{"compound": "freestanding (111)-oriented monoclinic Hf0.5Zr0.5O2 (P21/c) thin film with a thickness of 3 cation layers", "system": "Hf and Zr in alternate planes, with 4 H2O taken up on each face per 49 Å² cell", "method": "r²SCAN+rVV10", "remark": "not checked against measurements; sensitive to the arrangement of H; the k-mesh can miss a band edge", "electron affinity (from the bulk band edge, face with the higher vacuum level) [eV]": 2.12, "electron affinity (from the bulk band edge, face with the lower vacuum level) [eV]": 2.01}
{"compound": "slab model of the tetragonal HfO2 (100) surface (P42/nmc, free-standing, 5 cation layers)", "system": "indexed on a 3.6 × 3.6 × 5.2 Å cell, bare", "method": "HSE06 on r²SCAN+rVV10 geometries", "remark": "not checked against measurements; the k-mesh can miss a band edge", "electron affinity (from the bulk band edge, mean of both faces) [eV]": 0.59}
{"compound": "a free-standing (011) film of 8 cation layers cut from monoclinic (P21/c) ZrO2", "system": "2×1 cell, bare", "method": "one-shot HSE06 on r²SCAN+rVV10 orbitals and geometries", "remark": "not checked against measurements; the k-mesh can miss a band edge", "electron affinity (from the bulk band edge, mean of both faces) [eV]": 1.71}